First-principles data

Crystal	Symmetry	Case	Theory	Remark	Result
O vacancy near the interface of an amorphous SiO2 layer on a MoS2 monolayer	-	2.5 Å into the amorphous SiO2 from interface 1, total charge +1, reaction: Si-H-Si → Si-Si + H on a nearby anion	HSE06+D3(BJ) + transition-state theory with a kT/h prefactor	one path at one site in one model; the products have a lower arrangement; not checked against measurements	log10 of the ZPE-corrected reverse rate constant in s⁻¹ at 125 °C -12.7; log10 of the ZPE-corrected reverse rate constant in s⁻¹ at 400 °C -2.0
(101) face of alpha-cristobalite (SiO2) bearing 4.9 silicon-bonded CH3 groups per square nanometer	-	O atom (in O3; bonded to 2 O) of reacted O3 (turned into CH3O3 (with CH3 from the slab, on Si)), coverage 0.61 × 10¹⁴ cm⁻²	r2SCAN+rVV10	other products may be lower	O-O bond length (min) 1.42 Å; longest O-O bond distance 1.46 Å; z − z(top heavy atom of the adsorbate-free surface) -0.2 Å
H interstitial near the amorphous ZrO2/amorphous SiO2 interface	-	1.3 Å from interface 1 in a-SiO2, bonded to 1 O for q = +1 and to 1 Si for q = -1	TASK	one site in one model; one charge is only metastable; the H stays a proton, with its electrons on the stack's own atoms; the same calculation in HSE06 missed its lab check	ε(+1/0) − E_VBM, a-ZrO2 5.12 eV
reaction Mo((CH3)3CN)2Cl* + AlH3Cl* → MoH((CH3)3CN)2Cl* + AlH2Cl* on Mo(110)	-	-	RPBE//rev-vdW-DF2	this method puts whole depositions too far uphill; a bond is so stretched that an adsorbate may be little more than its pieces; a ligand is bound by another atom than usual	ΔE_r (each adsorbed species calculated separately) -0.64 eV
polar orthorhombic (Pca21) Hf0.5Zr0.5O2 with Ca on 6.25% of the cation sites and compensating vacancies on 3.12% of the O sites	-	stress-free, one quasi-random Hf15Zr15Ca2O62 cell, uniform polarization reversal with the polar and spacer layers swapping roles	r2SCAN+rVV10	-	mean anion travel with respect to the cation sublattice 0.490 Å; path-averaged Z* per anion -1.97 e
beta-Si3N4	P63/m, hexagonal	titanium at an interstitial site (Ti_i), net spin moment: 2 μB for charge +2, 3 μB for charge +1	HISS	-	configuration coordinate displacement ΔQ for the +2/+1 transition 0.64 amu^½ Å; maximum atomic displacement between charge states +2 and +1 0.05 Å
the reaction Ru(tmm)(CO)3* → Ru(CH2C(CH)CH2)(CO)3* + H* on Ru(0001) precovered with 1.9 tmm per nm²	-	1.59 nm² cell, tmm: trimethylenemethane	harmonic transition-state theory on r2SCAN+rVV10//rev-vdW-DF2	the same calculation in rev-vdW-DF2 missed its lab check on clean surfaces' barriers; may be too fast, as any rise to the separated fragments isn't counted	log10 of the rate constant of the forward reaction in s⁻¹ at 200 °C 9.1; log10 of the rate constant of the forward reaction in s⁻¹ at 300 °C 9.8; log10 of the rate constant of the forward reaction in s⁻¹ at 400 °C 10.3; log10 γ (reaction probability per gas-phase collision with the surface, no blocking by the layer, 300 °C) 0.0
amorphous InGaZnO4 of low density (5.24 g/cm³)	-	O atom (bonded to 2 Ga and 1 Zn at 1.84 to 1.98 Å), defect-free, quenched sample 2	r2SCAN with semicore states	such values missed their lab check; a learned potential made the glass	electric quadrupole coupling constant C_Q of the O-17 nucleus 5.73 MHz
non-crystalline In–Ga–Zn oxide with [In]:[Ga]:[Zn] = 3:1:1	-	O atom (bonded to 2 In and 1 Ga; 3.83 Å from the defect) at interstitial H (charge +1; as a hydroxyl; nearest metals Ga at 2.6 Å, In at 2.6 Å, In at 2.6 Å, In at 3.0 Å and Zn at 3.2 Å)	LAK on r2SCAN geometries	such values missed their lab check; a learned potential made the glass	electric quadrupole coupling constant C_Q of the O-17 nucleus -2.94 MHz
free pair of neutral antimony and gold atoms	-	minimum-energy electronic state among those found	scalar-relativistic r2SCAN	-	energy of the HOMO with the atoms 0.9 Å apart -6.44 eV; energy of the HOMO with the atoms 1 Å apart -6.69 eV; energy of the HOMO with the atoms 1.1 Å apart -6.04 eV; energy of the HOMO with the atoms 1.2 Å apart -5.28 eV; energy of the HOMO with the atoms 1.3 Å apart -5.20 eV; energy of the HOMO with the atoms 1.4 Å apart -5.66 eV
Ge	Fd-3m, cubic	interstitial Na at the extrinsic stacking fault on (111), +1 charge state, referenced to its preferred site in the bulk	r2SCAN (VASP)	not checked against measurements	segregation energy at a site with 4 germanium neighbours, 0.4 Å from the fault centre -0.034 eV; segregation energy at a site with 6 germanium neighbours, 3.3 Å from the fault centre -0.542 eV; segregation energy at a site with 4 germanium neighbours, 6.2 Å from the fault centre -0.021 eV; segregation energy at a site with 4 germanium neighbours, 10.3 Å from the fault centre 0.001 eV
the gas-phase dissociative ionization e⁻ + WOCl4(OH2) → WCl4(OH2) + O⁺ + 2 e⁻	-	-	PBE0-D3(BJ)//ωB97X-D3(BJ)	not checked against measurements	thermochemical threshold at 0 K 19.66 eV